Task: estimate the HSE06 result for the (100) surface of Ca2Ag (space group I4/mcm) (14.8 Å film).
Answer: mean density of states in a window of roughly ±0.2 eV centred on E_F 0.667 states/eV per atom

Task: estimate the HSE06 result for Sc3Pd2 (space group P4/mbm).
Answer: mean density of states in a window of roughly ±0.2 eV centred on E_F 0.518 states/eV per atom

Task: estimate the r2SCAN result for the (111) surface of Ni2As (space group Fm-3m) (6.2 Å film).
Answer: mean density of states in a window of roughly ±0.2 eV centred on E_F 0.675 states/eV per atom

Q: What does HSE06 give for the (10-10) surface of Zr3O (space group R-3c) (8.1 Å film)?
A: The mean density of states in a window of roughly ±0.2 eV centred on E_F is 0.362 states/eV per atom.

Q: What does HSE06 give for Pd3AuIn (space group Cmcm)?
A: The mean density of states in a window of roughly ±0.2 eV centred on E_F is 0.305 states/eV per atom.

Q: What does HSE06 give for Hf2CuGe2 (space group C2/m)?
A: The mean density of states in a window of roughly ±0.2 eV centred on E_F is 0.313 states/eV per atom.

Q: What does PBEsol give for CsCo2S2 (space group I4/mmm)?
A: The mean density of states in a window of roughly ±0.2 eV centred on E_F is 0.778 states/eV per atom, the spin polarization around the Fermi energy is 40.32 % and the largest single-site spin moment (m_max) is 0.695 μB.

Q: What does WC give for the (110) surface of GaSn2Bi (space group I-42d) (4.5 Å film)?
A: The mean density of states in a window of roughly ±0.2 eV centred on E_F is 0.384 states/eV per atom.

Q: What does OFR2 give for Fe2Co2Ni (space group R3m)?
A: The mean density of states in a window of roughly ±0.2 eV centred on E_F is 0.976 states/eV per atom, the spin polarization around the Fermi energy is -68.58 % and the largest single-site spin moment (m_max) is 2.619 μB.

Task: estimate the PBEsol result for Y5AsSb4 (space group I4/mmm).
Answer: mean density of states in a window of roughly ±0.2 eV centred on E_F 0.146 states/eV per atom, G_H 39.86 GPa, aggregate Young's modulus Y (VRH) 99.98 GPa, elastic stiffness c11 117.5 GPa, elastic stiffness c12 66.65 GPa and elastic stiffness c13 18.20 GPa

Task: estimate the r2SCAN result for the (10-10) MnCoGe surface (space group P-62m) (slab thickness = 5.3 Å).
Answer: mean density of states in a window of roughly ±0.2 eV centred on E_F 0.272 states/eV per atom, spin polarization around the Fermi energy 32.50 % and largest single-site spin moment (m_max) 3.942 μB

Q: What does SOGGA give for a slab cut parallel to the (110) plane of Hf5RuRh4 (around 9 angstroms thick, outermost rhodium swapped out for copper)?
A: The mean density of states in a window of roughly ±0.2 eV centred on E_F is 1.026 states/eV per atom.